With HSE06, we obtain for the P<sub>N</sub>-H<sub>i</sub> complex in gallium mononitride (most favourable atomic arrangement for each defect charge) (remark: not checked against measurements) a relaxation volume (charge +1, Fermi level at the valence band top) of 20.6 Å³, a relaxation volume (charge +1, Fermi level at the conduction band bottom) of 26.7 Å³, a slope of the formation energy with tensile biaxial strain in the (001) plane (charge +1, Fermi level at the valence band top) of -376 meV/%, a slope of the formation energy with tensile strain under uniaxial stress along [100] (charge +1, Fermi level at the valence band top, minimum over orientations) of -131 meV/% and a slope of the formation energy with tensile strain under uniaxial stress along [100] (charge +1, Fermi level at the valence band top, maximum over orientations) of -126 meV/%.

Calculations on the point defect O<sub>i</sub> in hafnium dioxide (space group Pca2<sub>1</sub>) (most favourable atomic arrangement for each defect charge) with r2SCAN (remark: not checked against measurements) yield a relaxation volume (charge 0) of 6.7 Å³, a slope of the formation energy with tensile biaxial strain in the (001) plane (charge 0) of -44 meV/% and a slope of the formation energy with tensile strain under uniaxial stress along [100] (charge 0) of -19 meV/%.

Calculations on the F<sub>i</sub>-H<sub>i</sub> complex in alpha-quartz silicon(IV) oxide (most favourable atomic arrangement for each defect charge) with r2SCAN (remark: not checked against measurements) yield a relaxation volume (charge 0) of 30.6 Å³, a slope of the formation energy with tensile biaxial strain in the (001) plane (charge 0) of -139 meV/%, a slope of the formation energy with tensile strain under uniaxial stress along [100] (charge 0, minimum over orientations) of -99 meV/% and a slope of the formation energy with tensile strain under uniaxial stress along [100] (charge 0, maximum over orientations) of -28 meV/%.

Calculations on the B<sub>C</sub>-B<sub>C</sub> complex in β-carborundum (most favourable atomic arrangement for each defect charge) with r2SCAN (remark: not checked against measurements) yield a relaxation volume (charge -1, Fermi level at the valence band top) of 9.8 Å³, a relaxation volume (charge -1, Fermi level at the conduction band bottom) of 10.3 Å³, a slope of the formation energy with tensile biaxial strain in the (001) plane (charge -1, Fermi level at the valence band top, minimum over orientations) of -220 meV/%, a slope of the formation energy with tensile biaxial strain in the (001) plane (charge -1, Fermi level at the valence band top, maximum over orientations) of -125 meV/%, a slope of the formation energy with tensile strain under uniaxial stress along [110] (charge -1, Fermi level at the valence band top, minimum over orientations) of -122 meV/% and a slope of the formation energy with tensile strain under uniaxial stress along [110] (charge -1, Fermi level at the valence band top, maximum over orientations) of -11 meV/%.

Calculations on the point defect Be<sub>i</sub> in cubic indium sesquioxide (lowest-energy state along the hop path) with PBEsol (remark: a rival form or path lies close; not checked against measurements) yield a relaxation volume (charge +2, Fermi level at the valence band top) of 11.9 Å³ and a relaxation volume (charge +2, Fermi level at the conduction band bottom) of 22.5 Å³.

With r2SCAN, we obtain for the point defect C<sub>i</sub> in pentatitanium trisilicide (space group P6<sub>3</sub>/mcm) a relaxation volume (192-site supercell) of -0.1 Å³ and a distance from the defect atom to the nearest Ti atom of 2.17 Å.

With PBEsol, we obtain for the Ge<sub>Al</sub>-V<sub>Al</sub> complex in θ-aluminium oxide (space group C2/m) (lowest-energy state along the hop path) (remark: not checked against measurements) a relaxation volume (charge -2, Fermi level at the valence band top) of 2.2 Å³ and a relaxation volume (charge -2, Fermi level at the conduction band bottom) of -12.2 Å³.

With DD-r2SCAN, we obtain for Pt on Si's site next to a vacancy of Si in diamond cubic Si (space group Fd-3m) (in its lowest form at each charge) a relaxation volume (charge -2, Fermi level at the valence band top) of -40.4 Å³, a relaxation volume (charge -2, Fermi level at the conduction band bottom) of -34.9 Å³, a slope of the formation energy with tensile biaxial strain in the (001) plane (charge -2, Fermi level at the valence band top) of 315 meV/%, a slope of the formation energy with tensile strain under uniaxial stress along [110] (charge -2, Fermi level at the valence band top, minimum over orientations) of 70 meV/% and a slope of the formation energy with tensile strain under uniaxial stress along [110] (charge -2, Fermi level at the valence band top, maximum over orientations) of 225 meV/%.

With r2SCAN, we obtain for the point defect C<sub>Al</sub> in aluminium nitride (most favourable atomic arrangement for each defect charge) (remark: not checked against measurements) a relaxation volume (charge 0) of -6.2 Å³, a slope of the formation energy with tensile biaxial strain in the (001) plane (charge 0) of 59 meV/%, a slope of the formation energy with tensile strain under uniaxial stress along [100] (charge 0, minimum over orientations) of -23 meV/% and a slope of the formation energy with tensile strain under uniaxial stress along [100] (charge 0, maximum over orientations) of 109 meV/%.

Calculations on the Al<sub>Ga</sub>-F<sub>i</sub> complex in indium gallium zinc oxide (space group P2/m) (cation-ordered phase, lowest-total-energy configuration at each defect charge) with HSE06 (remark: not checked against measurements) yield a relaxation volume (charge 0) of 6.9 Å³.

With HSEsol, we obtain for the point defect Y<sub>Hf</sub> in zircon-type hafnium(IV) silicate (most favourable atomic arrangement for each defect charge) (remark: not checked against measurements) a relaxation volume (charge 0) of 9.4 Å³.

With r2SCAN, we obtain for the point defect Si<sub>N</sub> in β-trisilicon tetranitride (most favourable atomic arrangement for each defect charge) (remark: not checked against measurements) a relaxation volume (charge +2, Fermi level at the valence band top) of 14.9 Å³ and a relaxation volume (charge +2, Fermi level at the conduction band bottom) of 19.5 Å³.